Simulation summary

[r2SCAN+rVV10] AgBiNpS4 (space group Imma, #74): cell volume per atom = 25.7 Å³ per atom
[r2SCAN meta-GGA] Mg4Rh2CuAu (space group R-3m, #166): Rh 4d PDOS at EF (states/eV/Rh atom) = 0.62, Cu 3d PDOS at EF (states/eV/Cu atom) = 0.14, Au 5d PDOS at EF (states/eV/Au atom) = 0.096
[r2SCAN meta-GGA] Tm2H4S (space group R-3m): ΔE(VB1–VB2) = 2.17 eV
[r2SCAN meta-GGA] La2FeGa3 (space group P63/mmc, #194): magnetic moment = 0.00 μB/atom